Computed values

a Si dangling bond (backed by two Si and one O) with added O near the interface of SiO2 on Si0.75Ge0.25(001) strained to Si (0.8 Å from interface 2 on the Si₀.₇₅Ge₀.₂₅ side) was studied in TASK (remark: one site in one model; shallow levels aren't counted; a lower structure may be missing; the passivant also bonds to other atoms), where its stable charge with the Fermi level at the VBM of Si0.75Ge0.25 equals 0.00 e and its stable charge with the Fermi level at the CBM of Si0.75Ge0.25 equals -1 e.